Computed values

| crystal | symmetry | case | method | remark | result |
|---|---|---|---|---|---|
| Rh atom inserted into amorphous Ru50Zr50 | - | relaxed from the largest voids, site-averaged | DFT-r2SCAN | not checked against measurements; a learned potential made the glass | solution energy (against bulk Rh) -0.73 eV; solution energy at the easiest hop's saddle (against bulk Rh) 0.32 eV |
| a-C:H with 36 at.% H (modeled as C96H54) | - | one Xe atom, at the minimum-energy site of one simulation cell, centre 2.36 Å from the closest atom of the guest-free glass, closest contact Xe···H = 2.67 Å | rev-vdW-DF2 on r2SCAN+rVV10 geometries | not checked against measurements; the glass is a bond-switching model | solution energy (from the free gas, negative if bound) 0.60 eV |
| organosilicate glass (SiCOH) with one methyl group to three Si (modelled as Si30C10O55H30) | - | one He atom, at one cell's lowest site, centred 2.77 Å from the nearest atom of the undisturbed glass, closest contact He to H 2.79 Å | r2SCAN on r2SCAN+rVV10 geometries | not checked against measurements; the glass is a bond-switching model | solution energy (from the free gas, negative if bound) 0.00 eV |
| tantalum disilicide (TaSi2) | P6_222, #180 | Pt on the Ta site | optB86b-vdW on r2SCAN geometries | not checked against measurements | solution energy (against bulk Pt and bulk Ta) 1.83 eV |
| extra Al atom in densified amorphous SiO2 | - | for q = 0, averaged over cells with only the lowest-energy site of each counted | DFT-r2SCAN | not checked against measurements; the glass is a bond-switching model | solution energy (against bulk Al) 1.73 eV; solution energy (against a free Al atom) -1.86 eV |
| zirconium (Zr) | P6_3/mmc, #194 | substitutional W | RPBE on r2SCAN geometries | not checked against measurements | solution energy (against bulk W) 1.42 eV |
| niobium trialuminide (NbAl3) | I4/mmm, #139 | F bound to the Nb vacancy, Nb vacancy creation plus F insertion beside 2 Al, chemical potentials set by F2 gas and pure niobium | PBEsol on rescaled r2SCAN geometries | not checked against measurements | solution energy (without zero-point energy) -0.44 eV; solution energy (with zero-point energy from r2SCAN) -0.43 eV |
| WSi2 | I4/mmm | Ni on Si's site, rich limits set by the pure elements or spontaneous vacancies, ignoring other compounds | PBEsol on r2SCAN geometries | not checked against measurements; may not be converged with the cell's size | solution energy (W-rich, Ni from bulk Ni) 0.55 eV; solution energy (Si-rich, Ni from bulk Ni) 1.22 eV |
| titanium trialuminide (TiAl3) | I4/mmm, #139 | Zn on the Al site, lowest of the nonequivalent sites, elemental-reference or zero-vacancy-energy bounds for the rich limits, equilibrium with other compounds disregarded | DFT-r2SCAN | not checked against measurements | solution energy (Ti-rich, Zn from bulk Zn) -0.05 eV; solution energy (Al-rich, Zn from bulk Zn) 0.53 eV |
| amorphous SiO2 | - | one HCl molecule, at one cell's lowest site, centred 3.03 Å from the nearest atom of the undisturbed glass, closest contact H to O 1.90 Å | r2SCAN+rVV10 | not checked against measurements; a learned potential made the glass | solution energy (from the free gas, negative if bound) -0.46 eV; zero-point correction to the solution energy 0.06 eV |
| an extra Cu atom in amorphous ZnSnO3 | - | charge +2, Fermi level at mid-gap, mean over cells' lowest sites | r2SCAN+rVV10 on r2SCAN geometries | not checked against measurements; a learned potential made the glass | solution energy (against bulk Cu) -0.69 eV; solution energy (against a free Cu atom) -4.83 eV |
| Si atom inserted into amorphous Ti35Al15N50 | - | relaxed from the largest voids, site-averaged | DFT-r2SCAN | not checked against measurements; a learned potential made the glass | solution energy (against bulk Si) 0.75 eV |
| diniobium nitride (Nb2N) | P-31m, #162 | Ni on the Nb site, chemical potentials bounded by the elemental phases or spontaneous vacancy formation, competing compounds not considered | DFT-r2SCAN | not checked against measurements | solution energy (Nb-rich, Ni from bulk Ni) 2.44 eV; solution energy (N-rich, Ni from bulk Ni) 0.86 eV |
| an extra Sn atom in hydrogenated amorphous silicon nitride (SiN:H) with 20% H | - | charge +2, Fermi level at mid-gap, mean over cells' lowest sites | r2SCAN+rVV10 on r2SCAN geometries | not checked against measurements; the glass is a bond-switching model; the guest binds to a flaw of the glass in some cells | solution energy (against bulk Sn) 2.55 eV; solution energy (against a free Sn atom) -0.84 eV |
| tantalum carbide (TaC) | Fm-3m, #225 | Co on the C site, chemical potentials bounded by the elemental phases or spontaneous vacancy formation, competing compounds not considered | DFT-r2SCAN | not checked against measurements | solution energy (Ta-rich, Co from bulk Co) 2.57 eV; solution energy (C-rich, Co from bulk Co) 3.20 eV |
| tungsten carbide (WC) | P-6m2, #187 | Ni on the W site | DFT-r2SCAN | not checked against measurements | solution energy (against bulk Ni and bulk W) 3.52 eV |
| an extra Mo atom in amorphous La2O3 | - | charge +4, Fermi level at mid-gap, mean over cells' lowest sites | r2SCAN+rVV10 on r2SCAN geometries | not checked against measurements; a learned potential made the glass; the glass settled further in some cells | solution energy (against bulk Mo) -0.31 eV; solution energy (against a free Mo atom) -6.30 eV |
| Mo atom inserted into amorphous Nb2O5 | - | in charge state +5, EF = (E_VBM + E_CBM)/2, averaged over the most favourable site per cell | DFT-r2SCAN | not checked against measurements; a learned potential made the glass | solution energy (against bulk Mo) -4.83 eV; solution energy (against a free Mo atom) -10.44 eV |
| porous organosilicate glass (SiCOH) with two methyl groups to three Si (modelled as Si27C18O45H54) | - | one CO molecule, at one cell's lowest site, centred 2.81 Å from the nearest atom of the undisturbed glass, closest contact C to H 2.84 Å | r2SCAN+rVV10 | not checked against measurements; the glass is a bond-switching model | solution energy (from the free gas, negative if bound) -0.24 eV; zero-point correction to the solution energy 0.02 eV |
| copper (Cu) | Fm-3m, #225 | O–vacancy complex, O coordinated by 4 Cu, vacancy formation energy included, O from H2O releasing H2 | PBEsol on rescaled r2SCAN geometries | not checked against measurements | solution energy (without zero-point energy) 3.13 eV; solution energy (with zero-point energy from r2SCAN) 2.89 eV |
| Mg atom inserted into amorphous SiO2 | - | in charge state +1, EF = (E_VBM + E_CBM)/2, averaged over the most favourable site per cell | r2SCAN+rVV10 on r2SCAN geometries | not checked against measurements; a learned potential made the glass | solution energy (against bulk Mg) 0.25 eV; solution energy (against a free Mg atom) -1.56 eV |
| interstitial Zn atom in organosilicate glass (SiCOH) with one methyl per three Si atoms | - | in charge state +2, EF = (E_VBM + E_CBM)/2, averaged over the most favourable site per cell | DD-PBE0 on r2SCAN geometries | not checked against measurements; the glass is a bond-switching model | solution energy (against a free Zn atom) 0.90 eV |
| nickel monosilicide (NiSi) | Pnma, #62 | Ti on the Si site | RPBE on r2SCAN geometries | not checked against measurements | solution energy (against bulk Ti and bulk Si) 0.56 eV |
| TiAlN2 | I4_1/amd, #141 | Mn on the Ti site, alloy with ordered site occupancies | PBEsol on r2SCAN geometries | not checked against measurements | solution energy (against bulk Mn and bulk Ti) 3.18 eV |